MgZn₂Hg₃S₅Se (space group Cm) by MVS => electron effective mass 0.18 mₑ
SrAgAsO₄ (space group Cmcm) by MS-B86bl => electron effective mass 0.37 mₑ